First-principles data

TaGe2 in P6222, dilute Mo solute; r2SCAN; heat of solution of Mo on Ta's site -0.16 eV; heat of solution of Mo on Ta's site at saturation 0.27 eV; change of volume by one atom of Mo on Ta's site -2.6 Å³; binding energy of Mo on Ta's site with a vacancy 0.12 eV